DFT results

[r2SCAN] NpPt2Ge2 (space group I4/mmm, #139) (remark: not the ground state; doubtful: it relaxed to a cell whose proportions differ from the given one's by over 8%): net moment = 0.84 μB/atom
[rev-vdW-DF2+SOC] VPt2S6 (space group P-3m1, #164), at 8 gigapascals: net moment = 0.14 μB/atom
[MS1] Ca3NiN3 (space group Cmcm, #63): net moment = 0.14 μB/atom
[PBEsol] ordered ZrFe4Si0.5Ge1.5 (space group Amm2, #38), (100)-layered antiferromagnetic order: net moment = 0.04 μB/atom
[optB88-vdW] MnB (manganese monoboride) (space group I4_1/amd, #141): net moment = 0.85 μB/atom; vs expt.: MnB (Pnma): saturation moment per atom = 0.96 μB (0 K)
[HSE06] Cu2NiSnO4 (space group P2/m, #10), moments aligned in the same direction: net moment = 0.25 μB/atom
[HSE06] Ca2CoWO6 (space group P21/c), spins ferromagnetic: net moment = 0.30 μB/atom
[TASK] VSn4Te10 (space group P-3m1), -3% uniaxial strain along [11-20]: net moment = 0.13 μB/atom
[PBEsol+SOC] MnPd (space group P4/mmm, #123), +1% isotropic strain within the (001) plane (remark: not the ground state): net moment = 2.19 μB/atom
[r2SCAN] Pd2Pt2Ni3 (space group Cmmm, #65): net moment = 0.50 μB/atom
[LDA] PtNi4 (space group I4/m, #87), +1.6% isotropic strain within the (001) plane: net moment = 0.56 μB/atom
[MVS] Ta2MoPd9 (space group P4/mmm, #123), +1.2% isotropic strain within the (001) plane: net moment = 0.35 μB/atom
[PBEsol] Cr2Cu2SbS6 (space group C2/m), spins parallel: net moment = 0.45 μB/atom
[PBEsol+SOC] MoCu3Co2 (space group P-6m2, #187): net moment = 0.57 μB/atom
[vdW-DF] Ti2Si2O7 (space group C2/m, #12), +1.5% [010] uniaxial strain: net moment = 0.18 μB/atom
[vdW-DF-cx] CsK2RhO2 (space group I4/mmm, #139), +1% isotropic strain within the (001) plane: net moment = 0.33 μB/atom